amorphous HfO₂ surface with an OH density of 6.7 nm⁻², reaction [C4H9N]H* + HfCp(NMe2)3 → [C4H9N]Hf(C5H5)(NMe2)2* + HNMe2 (HfCp(NMe2)3 = (cyclopentadienyl)tris(dimethylamido)hafnium) at a full inhibitor layer of butylamine (bound by BuNH2 + OH* → C4H10N* + H2O; 4.2 per nm²), 1.19 nm² cell; r2SCAN+rVV10 (remark: one patch of a glass that a learned potential made); smaller reactive H-N separation at the transition state: 1.30 Å; longer reacting H-N distance at the transition state: 1.39 Å; smaller reactive Hf-N separation at the transition state: 2.28 Å; longer reacting Hf-N distance at the transition state: 2.55 Å